Simulation summary

| Crystal | Space group | Case | Theory | Remark | Result |
|---|---|---|---|---|---|
| interstitial Cu in low-density vitreous SiO₂ | - | net charge 0, mean of the cells | r2SCAN meta-GGA | the glass is a bond-switching model | atoms-in-molecules charge of Cu in the pre-migration state 0.42 e; total magnetisation at the starting point of the migration path 1 Bohr magnetons; dNN(Cu) in the initial state of migration 1.93 Å; initial-state strain energy of the glass matrix for migration 3.21 eV |
| cubic ZnSe | F4̄3m | Cu on Zn's site at the coherent twin boundary on (111), ortho-twin, in the -1 charge state | r2SCAN meta-GGA | - | net atomic charge of Cu from Bader analysis, site nearest the fault plane 0.41 e; shortest interatomic distance from Cu at the site adjacent to the fault plane (closest site) 2.411 Å; Bader charge on Cu in the bulk-like region far from the fault 0.41 e; shortest bond length of Cu in the bulk-like region away from the fault 2.409 Å |
| clean Cu(111) | - | surface Cu atom (bonded to H and 9 Cu; 0.1 Å above the adsorbate-free surface's top heavy atom) beside intact adsorbed SiH(NMe2)3, adsorbed at an areal density of 1.14/nm² | r²SCAN on r²SCAN+rVV10 geometries | - | atoms-in-molecules (AIM) charge on Cu in the ground state 0.04 e; Bader charge on Cu in the core-hole state, including the charge of the hole 0.55 e |
| added Cu atom in a-Pd₈₀Si₂₀ | - | largest interstitial voids as initial sites, relaxed, arithmetic mean over sites | r2SCAN meta-GGA | a learned potential made the glass | net atomic charge of Cu from Bader analysis, saddle point of the easiest hop 0.20 e; Bader volume of Cu at the saddle point of the lowest-barrier hop 11.6 Å3; local moment on the Cu atom at the top of the lowest migration barrier 0.0 Bohr magnetons; nearest-neighbour distance of Cu at the saddle point of the lowest-barrier hop 2.43 Å |
| cubic NbC | Fm3̄m | copper on the carbon site (CuC) | r2SCAN meta-GGA | - | Bader charge on Cu -0.89 e; μ(Cu) 0.0 Bohr magnetons; relaxation volume ΔV_rel 8.0 Å3; nearest Cu–Nb separation 2.43 Å |
| hexagonal HfB₂ | P6/mmm | vacancy-mediated copper diffusion, substitutional on the Hf site, paired with V_Hf | r2SCAN meta-GGA | - | Bader charge of Cu in the lowest-energy configuration 0.35 e; magnetic moment of Cu in the lowest-energy state 0.0 Bohr magnetons; ΔV_rel (ground state) -3.4 Å3; closest Cu-B contact in the lowest-energy structure 2.12 Å |
| an extra Cu atom in amorphous Ge2As3Se5 | - | charge 0, mean over cells | r2SCAN meta-GGA | a learned potential made the glass; the guest binds to a flaw of the glass in some cells; charge or spin leaves the guest in some cells | atoms-in-molecules charge of Cu in the pre-migration state 0.39 e; total magnetisation at the starting point of the migration path 1 Bohr magnetons; dNN(Cu) in the initial state of migration 2.34 Å; initial-state strain energy of the glass matrix for migration 0.86 eV |
| single Cu atom on unsupported monolayer hexagonal BN with one B vacancy at 4% equibiaxial tensile strain | - | at its final position after adsorption | r²SCAN+rVV10 | - | Bader charge on the Cu atom 1.05 e; Hirshfeld moment on Cu 0.84 Bohr magnetons; total magnetisation 2 Bohr magnetons; minimum Cu–N separation 1.82 Å |
| an extra Cu atom in amorphous sp²-bonded BN | - | charge +1, mean over cells | r2SCAN meta-GGA | the glass is a bond-switching model | Bader atomic charge of Cu at the TS of the hop 0.69 e; total spin moment at the transition state (TS) of the hop 0 Bohr magnetons; minimum Cu–neighbour separation at the saddle point of the migration path 1.99 Å; E_strain of the glass (transition state of migration) -1.31 eV |
| hexagonal MoC | P6̄m2 | vacancy-mediated copper diffusion, substitutional on the C site, paired with V_C | r2SCAN meta-GGA | - | Bader charge of Cu in the lowest-energy configuration -0.45 e; magnetic moment of Cu in the lowest-energy state 0.0 Bohr magnetons; ΔV_rel (ground state) 8.4 Å3; closest Cu-Mo contact in the lowest-energy structure 2.31 Å; closest Cu-C contact in the lowest-energy structure 2.81 Å |
| interstitial Cu in densified vitreous SiO₂ | - | charge state +1, averaged over the lowest-energy site in each cell | r2SCAN meta-GGA | the glass is a bond-switching model | Bader charge on the Cu atom 0.74 e; total magnetisation 0 Bohr magnetons |
| hexagonal VN | P6̄m2 | copper on the vanadium site (Cu_V) | r2SCAN meta-GGA | - | Bader charge on Cu 0.65 e; μ(Cu) 0.0 Bohr magnetons; relaxation volume ΔV_rel 1.2 Å3; nearest Cu–N separation 2.15 Å; nearest Cu–V separation 2.58 Å |